Computed values

We ran PET-OMat-S (machine-learned potential) on MnFeNiPt5 (Immm) and found that its bulk modulus is 170 GPa.